First-principles data

Compound  Symmetry  Case  Functional  Remark  Result
Ca3InO  Pm-3m  -  r2SCAN+D4  -  density of states within about 0.4 eV of the Fermi energy 0.507 states/eV per atom
Mg3TiTa3N8  R-3m  -  rev-vdW-DF2  -  density of states within about 0.4 eV of the Fermi energy 0.170 states/eV per atom
Sr5InGe2  Fmmm  neutral Sr vacancy (14-fold site), 32-atom cell  r2SCAN  -  density of states within about 0.4 eV of the Fermi energy 0.797 states/eV per atom
MnIr3Al2  P-3m1  -  HSE06  -  density of states within about 0.4 eV of the Fermi energy 0.204 states/eV per atom; spin polarization near the Fermi level 38.08 %; maximum local spin moment 4.133 μB
SnSb11  P3m1  -  PBEsol  -  density of states within about 0.4 eV of the Fermi energy 0.308 states/eV per atom
Sr2Rh2GeSi  P4mm  neutral Sr vacancy (next to 4 Rh and 4 Si), 24-atom cell  r2SCAN  -  density of states within about 0.4 eV of the Fermi energy 0.508 states/eV per atom
ZrTiSn2S8  P2/m  -  r2SCAN+D3(BJ)  doubtful: the average over energy may be far from the value at the Fermi level itself, and can even change the other way  density of states within about 0.4 eV of the Fermi energy 0.119 states/eV per atom
Ag8Ga  I4/mmm  neutral silver vacancy (V_Ag) (next to 10 Ag and 2 Ga), 27-atom cell  r2SCAN  -  density of states within about 0.4 eV of the Fermi energy 0.282 states/eV per atom
Ag2In5  I4/mmm  substitutional cadmium on the indium site (Cd_In) (site 2 of 3), 1 in 25  HSE06  -  density of states within about 0.4 eV of the Fermi energy 0.359 states/eV per atom
antiperovskite copper palladium nitride  -  substitutional lead on the palladium site (Pb_Pd), 1 in 8  PBEsol  -  density of states within about 0.4 eV of the Fermi energy 0.201 states/eV per atom
NbTi3O8  Cm  substitutional nitrogen on the oxygen site (N_O) (site 3 of 8), 1 in 24  HSE06  -  density of states within about 0.4 eV of the Fermi energy 0.208 states/eV per atom
ordered Al0.5Ga0.5B2  Immm  -  TPSS  -  density of states within about 0.4 eV of the Fermi energy 0.134 states/eV per atom
TaW3S7Se  Pm  Cl substituting for S (site 5 of 7), 1 in 28  rev-vdW-DF2  -  density of states within about 0.4 eV of the Fermi energy 0.202 states/eV per atom
ordered Sr0.7Ca0.3  C2/m  substitutional scandium on the strontium site (Sc_Sr) (site 3 of 4), 7.14% Sc  r2SCAN  -  density of states within about 0.4 eV of the Fermi energy 1.310 states/eV per atom
Co2AgS4  I41/amd  substitutional lead on the silver site (Pb_Ag), 1 in 4  BEEF-vdW  -  density of states within about 0.4 eV of the Fermi energy 0.439 states/eV per atom
CaMgZn2Al2  P-3m1  -  PBEsol  -  density of states within about 0.4 eV of the Fermi energy 0.400 states/eV per atom
Ti2Pd5Cu  I4/mmm  -  BEEF-vdW  -  density of states within about 0.4 eV of the Fermi energy 1.068 states/eV per atom; spin polarization near the Fermi level 34.10 %; maximum local spin moment 0.433 μB
Ti8Si2C3N3  P-3m1  substitutional tin on the silicon site (Sn_Si), 25% Sn  HSEsol  -  density of states within about 0.4 eV of the Fermi energy 0.239 states/eV per atom
Sc4InGeC2  P-6m2  neutral antisite scandium on the germanium sublattice (Sc_Ge), 32-atom cell  LDA  -  density of states within about 0.4 eV of the Fermi energy 0.559 states/eV per atom
TaAl  I41/amd  Ga substituting for Al, 1 in 18  HSE06  -  density of states within about 0.4 eV of the Fermi energy 0.450 states/eV per atom
TiNb2V2B6  Cmmm  substitutional zirconium on the niobium site (Zr_Nb), 1 in 8  r2SCAN  -  density of states within about 0.4 eV of the Fermi energy 0.236 states/eV per atom
SrCaCuGe2Si  Fmmm  neutral strontium vacancy (V_Sr), 24-atom cell  HSE06  -  density of states within about 0.4 eV of the Fermi energy 0.248 states/eV per atom
SrMgPdGe2  I-4m2  -  MS-B86bl  -  density of states within about 0.4 eV of the Fermi energy 0.365 states/eV per atom
Pd2B  Pnnm  substitutional nickel on the palladium site (Ni_Pd), 6.25% Ni  HSE12s  -  density of states within about 0.4 eV of the Fermi energy 0.205 states/eV per atom